DFT results

At the TASK level, a regular O atom (as a self-trapping site) near the interface of amorphous HfO2 on amorphous SiO2 (layer: amorphous HfO2, distance from interface 2: 4.6 Å, bonded atoms: 2 Hf) (remark: one site in one model; shallow levels aren't counted; the defect moves or rebonds away from this site; a charge that is stable in HSE06 wasn't tried in r2SCAN) shows a stable defect charge at E_F − E_V = 0, with E_V that of a-HfO2 of 3 e and a most stable charge state when E_F lies at the CBM of a-HfO2 of 0.00 e.